First-principles data

## gas-phase reaction Ti(NMe2)(OMe)3 → Ti(NMe2)(OMe)2 + OMe
a collision-limit estimate on ωB97M(2)//PBE0-D3(BJ) results
remark: not checked against measurements
log10(k∞,max/s⁻¹) at 200 °C: -25.4
log10(k∞,max/s⁻¹) at 300 °C: -17.6
log10(k∞,max/s⁻¹) at 400 °C: -12.1

## the gas-phase dissociative electron attachment e⁻ + VMe4 → VMe3 + CH3⁻
B2GP-PLYP-D3(BJ)//ωB97X-D3(BJ) results
remark: not checked against measurements
thermochemical threshold at 0 K: 2.39 eV

## interstitial B at the Σ5 (310)[001] symmetric tilt grain boundary in L12 Al3Sc, one solute atom per 1.06 nm²
RPBE results
remark: not checked against measurements
free-surface minus interface segregation energy per solute atom (Rice-Wang, negative = embrittling), with the most stable site on either fracture surface: -0.04 eV

## SiHMe3 adsorbed on TiN(111), with a full layer of O in the places of the next N, coverage 1.08 per nm², intact
r2SCAN+rVV10 results
remark: not checked against measurements; an idealized termination
adsorption energy (negative if bound): -0.35 eV